DFT results

| Crystal | Space group | Case | Method | Remark | Result |
|---|---|---|---|---|---|
| amorphous SiO2 surface with an OH density of 4.1 nm⁻² | - | reaction O-[C2H6ClSi]* + Hf(NMe2)4 → O-Hf(NMe2)3* + [C2H6ClSi]NMe2 (Hf(NMe2)4 = tetrakis(dimethylamido)hafnium) at a full inhibitor layer of dichlorodimethylsilane (bound by SiMe2Cl2 + H* → SiC2H6Cl* + HCl; 2.8 per nm²), 10 Pa gas pressure, 1.45 nm² cell | transition-state theory on HSE06-D3(BJ)//r2SCAN+rVV10 | not checked against measurements; an unconfirmed saddle; one patch of a glass that a learned potential made; the slab has a lower form; with estimated vibrations | log10(k/s⁻¹) from the adsorbed state at 250 °C -18.0 |
| zincite (zinc oxide) | - | carbon-on-oxygen substitution (C_O), charge -1, spin 1/2, about C1 symmetry, nucleus: Zn with 1 C at 1.96 Å and 3 O at 1.98 to 2.03 Å, 1.96 Å from the atom with the most spin | r2SCAN on HSE06 geometries | - | ⁶⁷Zn quadrupolar coupling constant CQ -14.2 MHz; ∫(ρ↑ − ρ↓) dV over the atom's Voronoi cell 0.069 electrons |
| Si(100)(2×1) with 0.5 ML OH and 0.5 ML H paired on each dimer, with OH confined to one side of the row | - | intact adsorbed AlEt3, adsorption density 0.85 nm⁻² | r2SCAN on r2SCAN+rVV10 geometries | - | vacuum level (VL) shift due to the adsorbate, referenced to the adsorbate-free surface 0.61 eV |
| amorphous-phase InGaZnO4 | - | O atom (neighbours Ga at 2.02 Å (which has 5 O), In at 2.06 Å (5 O), In at 2.12 Å (5 O), Zn at 2.40 Å (5 O); 2.55 Å from the defect) at an O vacancy holding two H (charge 0; as two H on metals; the missing O was bonded to 1 In, 1 Ga and 1 Zn; nearest metals Ga at 1.8 Å, Zn at 2.2 Å, In at 2.3 Å, Zn at 2.8 Å and Ga at 3.6 Å) | HSE06 ΔSCF on r2SCAN geometries | not checked against measurements; a learned potential made the glass; includes a lasting rearrangement of the glass | O 1s chemical shift in binding energy, referenced to the average of all O sites in the defect-free film -0.55 eV |
| an O vacancy in amorphous In-Ga-Zn oxide (In:Ga:Zn = 2:1:2) | - | 161-atom sample no. 5, Fermi level at the conduction band minimum, against ½O2 | HSE06 (relaxed in HSE06) | a learned potential made the glass; not checked against measurements; corrected for the glass's own relaxation | ΔEf of the most stable configuration among the sites, q = +2 1.76 eV |
| phosphosilicate glass with one P to eight Si (modelled as Si32P4O74) | - | one CH4 molecule, at one cell's lowest site, centred 2.99 Å from the nearest atom of the undisturbed glass, closest contact H to O 2.53 Å, at rest | r2SCAN+rVV10 | the glass is a bond-switching model | total Bader charge of the molecule 0.01 e; greatest distance between bonded atoms of the molecule 1.092 angstrom; maximum displacement magnitude among the glass matrix atoms 0.29 angstrom; strain energy of the glass network 0.02 eV |
| diamond-cubic germanium | Fd-3m, No. 227 | substitutional bromine (Br_Ge) | hybrid DFT (HSE06) | an unsure finite-size correction; spin-orbit coupling matters here, and is left out; a charge may not be stable; this method missed its lab check | (+2/+1) level relative to the valence band maximum 0.09 eV; (+2/+1) level's depth below the conduction band minimum 0.67 eV; (+1/0) level relative to the valence band maximum 0.45 eV; (+1/0) level's depth below the conduction band minimum 0.31 eV |
| rutile titanium dioxide | - | iridium-on-titanium substitution (Ir_Ti) | DFT (r2SCAN) | - | Bader charge of the Ir atom in charge state +2 2.35 e; Bader charge of the Ir atom in charge state +1 2.13 e; Bader charge of the Ir atom in charge state 0 1.88 e; Bader charge of the Ir atom in charge state -1 1.64 e |
| gaseous CoCp(OH2) | - | name: aqua(cyclopentadienyl)cobalt | ωB97X-D3(BJ) | - | q_Hirshfeld(Co) 0.07 e; Hirshfeld charge of the cyclopentadienyl ligand -0.30 e; Hirshfeld charge on the aqua ligand 0.24 e; Hirshfeld spin population on the Co atom 1.86; cyclopentadienyl ligand spin population from Hirshfeld analysis 0.11; Hirshfeld spin population on the aqua ligand 0.03 |
| cubic boron arsenide | - | tungsten-on-boron substitution (W_B) | r2SCAN with HSE06 band edges | - | ZPL position for hole capture by a center of charge -1 1.12 eV; E_rel (h⁺ capture at q = -1) 0.06 eV; PL band width W(300 K) for hole capture by the -1 state 0.13 eV |
| gas-phase dissociation SiF2(NMe2)⁻ → SiF(NMe2) + F⁻ | - | - | ωB97M-V//ωB97X-D3(BJ) | not checked against measurements | energy change on dissociation at 0 K 2.86 eV |
| monoclinic hafnia | - | carbon-on-oxygen substitution complexed with a carbon-on-oxygen substitution (C_O–C_O), charge 0, at a 4-fold site of O and a 3-fold site of O, C1 symmetry, local vibrational mode: the only one, mainly a stretch of C-C | DFT (r2SCAN) | - | proportion of the vibrational mode's kinetic energy carried by the other atom of the defect's C pair 0.52; mode kinetic energy fraction on one of the two defect C atoms 0.48 |